Calculated properties

Crystal  Symmetry  Theory  Mixing enthalpy with respect to F4̄3m CdS and F4̄3m MgS [meV/atom]
Mg₃CdS₄  P4̄3m, No. 215  TM  -1.963